{"compound": "La4Pt2Si5Ge", "space_group": "No. 42", "method": "r2SCAN meta-GGA", "mean nearest-neighbour (NN) distance of silicon for a coordination number of 3 [Å]": 2.421}